Computed values

Compound & Space group & Theory & Result \\
\hline
SrBaI4 & #31 & r²SCAN+rVV10 & energy of formation -2.01 eV/atom \\
RbBiF6 & R-3 & r²SCAN & density 5.06 g/cm³; energy above competing phases -88 meV/atom; cohesive energy 3.41 eV/atom \\